Simulation summary

[DFT (PBEsol)] TiGeO4, (100) film, ≈9-Å-thick layer, indices in the ordered crystal's lattice basis: IP = 6.99 eV
[TASK] orthorhombic Ca2SnSe4(010) slab in Pbam, #55, t_film = 5.8 Å: IP = 5.29 eV
[HSE06 hybrid DFT] monoclinic ordered Mg0.5Cd0.5Te(010) slab in C2/m, #12, t_film = 8.4 Å: IP = 5.25 eV
[DFT (PBEsol)] monoclinic CaMgTaN3(001) slab in P2_1/m, #11, t_film = 7.7 Å: IP = 4.92 eV
[DFT (PBEsol)] orthorhombic RbCuO2(100) slab in Cmcm, #63, t_film = 7.3 Å: IP = 3.64 eV
[r2SCAN+rVV10] thorium nitride iodide, Br_I defect in a sheet, x_Br = 12.5%: IP = 6.25 eV
[HISS] double perovskite La2CoPtO6(010) slab, t_film = 5.8 Å: IP = 6.17 eV
[HSE06@PBE] orthorhombic lithium stannate(100) slab in Cmc2_1, #36, t_film = 5.0 Å: IP = 7.51 eV